Simulation summary

bimolecular gas-phase exchange Pt(CH$_{3}$)Cl(CO)$_{2}$ + Al(CH$_{3}$)$_{3}$ → Pt(CH$_{3}$)$_{2}$(CO)$_{2}$ + Al(CH$_{3}$)$_{2}$Cl; ωB97X-D3(BJ); Pt–Cl bond distance (reacting bond, first reactant): 2.30 Å; Pt–Cl Mayer bond order in the first reactant (reacting bond): 0.77; Hirshfeld charge of Pt in the first reactant: 0.30 e; r(Al-C) for the reacting bond of reactant 2: 1.96 Å; Mayer bond order of the reacting Al-C bond in the second reactant: 1.05; Al Hirshfeld charge (reactant 2): 0.59 e
diamond (carbon), substitutional mercury atom, charge +1, spin 3/2, about Td symmetry, nucleus: C with 4 C at 1.52 to 1.55 Å, 2.27 Å from the atom with the most spin, mean of 12 alike; r2SCAN on HSE06 geometries; atomic spin population (Voronoi partitioning): 0.038 electrons
a free-standing (100) film of 7 cation layers cut from tetragonal (P42/nmc) Hf0.5Zr0.5O2, indexed on a 3.6 × 3.6 × 5.2 Å cell, Hf and Zr in alternate planes, bare; r2SCAN+rVV10 (remark: not checked against measurements; it may have no barrier to the lower form; only metastable; the k-mesh can miss a band edge); mean electron affinity of the two faces: 2.59 eV
β-Si$_{3}$N$_{4}$(0001) surface with 6.0 OH groups and 6.0 NH groups per nm², etch step (*N)2(*NH)Si(OH) + HF(g) + NH3(g) → (*N)(*NH)SiF(OH) + *NH + NH3(g) (HF breaking the Si-N back bond (to *N), with NH3 as the proton's relay), computational cell spanning 1.50 nm² in the surface plane; HSE06-D3(BJ)//r2SCAN+rVV10 (remark: not checked against measurements; a proton is already shared or passed in the adsorbed state; the surface is metastable, as it has a lower form); co-adsorption energy of the two reactant molecules (negative if bound): -1.43 eV
wurtzite ZnO with Mn on 16.7% of the cation sites, stress-free, one quasi-random Zn40Mn8O48 cell; HSE06 (remark: not checked against measurements); c-axis longitudinal acoustic velocity with piezoelectric stiffening: 6.39 km s⁻¹
Mg GB diffusion, Σ5 (001) twist boundary in fcc Cu; r2SCAN (remark: this method missed its lab check); energy barrier for Mg interstitial or interstitialcy migration along [310]: 0.87 eV; energy barrier for Mg interstitial or interstitialcy migration along [$\bar{1}$30]: 0.87 eV
molybdenum phosphide (MoP) [P$\bar{6}$m2, hexagonal], freestanding (0001) thin film (t = 3.02 nm), 19 atomic layers thick, Mo-terminated top and bottom, top side covered with 5.5 ordered H adatoms per nm², current in the [11$\bar{2}$0] direction at 300 K, site-projected within atomic spheres; r2SCAN; relative contribution of atomic layer 18 from the top (phosphorus) to the ballistic conductance: 0.4 %; relative contribution of atomic layer 19 from the top (molybdenum) to the ballistic conductance: 11.0 %
glassy GeSe, reaction Ge-Ge + NH3 → Ge-NH2 + H-Ge of one molecule with one Ge-Ge bond, at one 2.5 Å bond picked for a low transition state and for a low product, with the attacked Ge bonded to 3 Se and 1 Ge, and the leaving Ge to 4 Ge at angles of 82°, 107° and 112° to the bond; r2SCAN+rVV10 (remark: this method missed its lab check on reaction energies; a learned potential made the glass); reaction free energy ΔG (T = 25 °C, p = 1 bar for each gas): 0.80 eV; reaction free energy ΔG (T = 400 °C, p = 1 bar for each gas): 1.39 eV; reaction free energy ΔG (T = 900 °C, p = 1 bar for each gas): 2.12 eV
bare Rh(111) surface, ordered monolayer of the phosphonic acid C18H39O3P (R-PO(OH)2 → RPO3H* + ½ H2, R = octadecyl); rev-vdW-DF2 (remark: not checked against measurements; a small difference, which magnifies errors); ΔE$_{rxn}$ per additional molecule for a coverage change from 3.22 to 4.02 nm⁻² (exothermic if negative): -3.5 eV; ΔE$_{rxn}$ per additional molecule for a coverage change from 4.02 to 4.60 nm⁻² (exothermic if negative): -2.9 eV
interstitial F in amorphous Ga-Zn oxide (Ga:Zn = 1:2), mean over 4 sites with 1 Ga + 2 Zn around the defect's anion, Fermi level at the conduction band minimum, against ½F2; HSE06 (remark: a learned potential made the glass; not checked against measurements); ΔE$_{f}$ (charge -1): -3.32 eV
amorphous In-Ga-Zn-O (In:Ga:Zn = 3:1:1), O atom (bonded to 3 In and 1 Zn; 3.07 Å from the defect) at an O vacancy with one H 2.2 Å away (charge -1; as H on metal; the missing O was bonded to 2 In and 1 Zn; the metals nearest to the vacant site are In at 1.6 Å, Zn at 1.7 Å, In at 2.4 Å, Ga at 3.3 Å and In at 3.5 Å); HSE06 on r2SCAN geometries (remark: such values missed their lab check; a learned potential made the glass; it may ionize in a larger cell; metals trap two of the electrons, and in HSE06 such forms are almost never as stable as charge +1); ¹⁷O quadrupole coupling C_Q (eQV_zz/h): -1.89 MHz
hafnon (hafnium silicate), lead substitutional on silicon; r2SCAN (remark: this charge state isn't settled); QTAIM charge of the Pb atom with the defect in the +3 charge state: 2.12 e; QTAIM charge of the Pb atom with the defect in the 0 charge state: 2.13 e; QTAIM charge of the Pb atom with the defect in the -1 charge state: 1.66 e; QTAIM charge of the Pb atom with the defect in the -2 charge state: 1.33 e
beta-gallium oxide [C2/m, monoclinic], lithium–sulfur defect pair ($\mathrm{Li_{Ga}}$–$\mathrm{S_{O}}$), charge 0, on the Ga site with 4 O at 1.84 to 1.87 Å and the O site with 3 Ga at 1.84 to 1.94 Å, atom: Li with 4 O at 1.81 to 2.34 Å, 1 S at 2.52 Å and 1 Ga at 2.58 Å, part of the defect; r2SCAN; ground-state Bader charge of Li: 0.85 e
MgO(111) with a bridging OH density of 13.1 nm⁻², band of the C-H stretch of CH3 bonded to N (mixed with the antisymmetric C-H stretch of CH3 bonded to N; the 2nd highest in wavenumber of 3 such; 5 modes per cell) at the reacting site after the step O-H* + Hf(NMe2)4 → O-Hf(NMe2)3* + HNMe2, cell covering 0.9 square nanometres; r2SCAN+rVV10 (remark: the product may have lower forms); average length of the stretching bonds: 1.104 Å; Cartesian force constant of the bonded pair projected onto the bond axis: 26.7 eV/Å²; contribution of the assigned motion to the band: 80 %
Be substituted at the W position in non-crystalline Ni$_{55}$W$_{45}$, site average; r2SCAN (remark: a learned potential made the glass); atomic magnetic moment of Be: 0 μ_B; minimum interatomic distance to Be: 2.27 Å
2H-molybdenum disulfide [P6$_{3}$/mmc, hexagonal], oxygen substitutional on sulfur, 2H polytype, at the measured lattice, charge 0, C3v symmetry, local vibrational mode: the 3rd highest of 3, mostly of atoms other than the defect's O, in a phonon gap; r2SCAN; squared amplitude of the normalized mass-weighted eigenvector on a Mo atom 2.06 Å from the defect O, largest of 3 such values: 0.20; 2nd largest fractional contribution to the mode kinetic energy among the 3 Mo neighbours 2.06 Å away from the O of the defect: 0.19; squared amplitude of the normalised mass-weighted eigenvector on a Mo atom 2.06 Å from the defect O, 3rd largest of 3 such values: 0.16